Crystal; Case; Method; Hirshfeld charge of the vanadium atom [e]; Hirshfeld atomic spin population of vanadium
gaseous V(vinyl)4⁺; triplet, rearranged, cation of: tetravinylvanadium; ωB97X-D3(BJ); 0.31; 1.67